PBEsol predicts that the band of the umbrella of CH3 bonded to O (mixed with the antisymmetric deformation of CH3 bonded to O; 2 modes per cell) at the reacting site after the step O-H* + SiPh(OMe)3 → O-SiPh(OMe)2* + MeOH on hydroxylated α-Al2O3(0001), with 15.3 bridging OH per nm² (1.4 nm² cell) (remark: such values missed their lab check in r2SCAN+rVV10; the product may have lower forms) has a harmonic band position averaged over modes with intensities as weights of 1406 1/cm.

HSE06 at r2SCAN's lattice gives a substitutional O impurity at the As site next to a substitutional Si impurity at the Ga site (OAs–SiGa) in zinc blende gallium(III) arsenide (space group F-43m, no. 216) (charge +2, Cs symmetry, local vibrational mode: the highest of 4, shared by the defect's O and Si) a harmonic wavenumber for a supercell of 64 lattice sites with single-k-point sampling of 866 1/cm.

r2SCAN+rVV10 gives the band of the symmetric C-H stretch of CH3 bonded to N (6 modes per cell) at the reacting site after the step Mg-O-H* + Hf(NMe2)4 → Mg-O-Hf(NMe2)3* + HNMe2 (earlier: MgCp2 binds at O-H and loses Cp as CpH, then H2O replaces the grafted group's Cp with OH, releasing CpH) on low-cristobalite SiO2(101) (single-silanol coverage: 4.9 nm⁻²) (1.6 nm² cell) (remark: such values missed their lab check in r2SCAN+rVV10; the product may have lower forms) a harmonic band position averaged over modes with intensities as weights of 2940 1/cm, an anharmonicity-corrected wavenumber (Morse model) of 2809 1/cm and a harmonic wavenumber after deuteration (H → D) of 2110 1/cm.

PBEsol gives the band of the Ru-C stretch of C bonded to O, Ru and two W (the lower in wavenumber of 2 such; one mode per cell) at the reacting site after the step Ru(dmbd)(CO)3 → Ru(dmbd)(CO)2* + CO* (dmbd = 2,3-dimethylbutadiene) on bare W(110) (1.1 nm² cell) (remark: such values missed their lab check in r2SCAN+rVV10; the product may have lower forms) an ω_harm of 455 1/cm.

r²SCAN predicts that a substitutional C impurity at the O site next to a substitutional Sc impurity at the Hf site (CO–ScHf) in HZO (space group Pc, no. 7) (polar orthorhombic phase, Hf and Zr in alternate (001) planes, charge +2, at a 3-fold site of O, C1 symmetry, local vibrational mode: the highest of 2, mainly a stretch of O-C) (remark: its lab check passed, but had no case like this) has a harmonic vibrational wavenumber of 1133 1/cm, a harmonic frequency with ¹³C substituted for ¹²C at the defect C atom of 1105 1/cm and an ω_harm (¹⁶O→¹⁸O, one O at 1.36 Å from defect C) of 1113 1/cm.

r²SCAN predicts that a substitutional N impurity at the O site next to a substitutional Sr impurity at the La site (NO–SrLa) in hexagonal lanthana (space group P-3m1, no. 164) (charge +3, at a 4-fold site of O, C1 but nearly Cs symmetry, local vibrational mode: the 2nd highest of 3, an asymmetric O-N-O stretch) (remark: its lab check passed, but had no case like this) has a harmonic vibrational wavenumber of 888 1/cm and a ν̃_harm (¹⁴N → ¹⁵N at the defect's N) of 870 1/cm.

r2SCAN+rVV10 gives the band of the Ti-N stretch of N bonded to two C and Ti (one mode per cell) at the reacting site after the step Ti(NMe2)4 → Ti(NMe2)3* + NMe2* on clean (0001) surface of ruthenium (1.0 nm² cell) (remark: such values missed their lab check in r2SCAN+rVV10; the product may have lower forms) an ω_harm of 561 1/cm and a harmonic wavenumber after deuteration (H → D) of 510 1/cm.

RPBE at r2SCAN's lattice gives a substitutional P impurity at the O site (PO) in wurtzite zinc(II) oxide (charge 0, Cs symmetry, local vibrational mode: the 3rd highest of 3, in a phonon gap) (remark: its lab check passed, but had no case like this; may depend on the cell's size and k-points) a harmonic vibrational wavenumber of 348 1/cm.